First-principles data

| Compound | System | Theory | Distance between the central Nb atom and a coordinating H atom [Å] | Shortest central atom–ligand distance d(Nb–C) [Å] | Maximum centre-to-ligand Nb–C distance [Å] | Smallest C–Nb–C bond angle [°] | max. bond angle C-Nb-C [°] | Narrowest C–Nb–H angle [°] |
|---|---|---|---|---|---|---|---|---|
| gaseous NbHEt4 | name: tetraethylhydridoniobium | ωB97X-D3(BJ) | 1.745 | 2.135 | 2.176 | 86 | 136 | 74 |